ZrTaN (P4/nmm) | r2SCAN | calculated energy gap 0.0 eV
Al12Pt7Y2 (P-6) | RPBE (remark: +2.70 eV on another face) | energy of carbon adsorption with the revised Perdew–Burke–Ernzerhof (RPBE) functional 2.225 eV
orthorhombic BaGeO3, magnesium interstitial defect (Mg_{i}) | r2SCAN, against HSE06's band edges | defect donor level below the conduction band edge 1.17 eV | depth of the defect's deepest level from the nearer band edge 1.17 eV
Zr4AgIn3 (I4/mmm) | r2SCAN | E_surf for the lowest-energy termination of the most easily formed face 1.31 J m-2 | Φ (lowest-energy face, lowest-energy termination) 4.10 eV